A substitutional Fe impurity at the Mo site (FeMo) in TiTaMoRh (F-43m) (1 out of 8) was studied in DFT-PBEsol, where its a equals 6.242 angstrom, its mean dopant-site bond length (CN = 8) equals 2.680 angstrom and its volumetric strain based on volume per atom equals -0.765 %.
Within hybrid DFT (HSE06), K3Pt2O4 (Cmcm) is found to have a density of states N(E) averaged over approximately EF ± 0.4 eV of 0.248 states/eV per atom.
The neutral Ti vacancy (Vac(Ti)) in TiVSi4 (C2/m) (36-atom host supercell) was studied in DFT (LDA), where its density of states N(E) averaged over approximately EF ± 0.4 eV equals 0.412 states/eV per atom.
Within SG4, a substitutional Cd impurity at the Mg site (CdMg) in half-Heusler MgNiSb (6.25% Cd-doped) is found to have a density of states N(E) averaged over approximately EF ± 0.4 eV of 0.478 states/eV per atom.